ZrSnPtS6 (space group P3m1), under biaxial strain of +1% in the (0001) plane | ωB97X | calculated direct band gap 6.463 eV